Simulation summary

Crystal & Symmetry & Functional & Elastic constant (C11) [GPa] & Elastic constant (C12) [GPa] & Elastic constant (C13) [GPa] & Elastic constant (C22) [GPa] & Elastic constant (C23) [GPa] & Elastic constant (C33) [GPa] \\
\hline
Sr2AgGeSi2 & Fmmm & DFT (r2SCAN) & 156 & 20.6 & 35.8 & 91.5 & 20.1 & 157 \\